First-principles data

molybdenum nickel gallium nitride Mo6Ni3GaN2 (space group R32, rhombohedral) by r2SCAN => net spin moment 0.00 μB/atom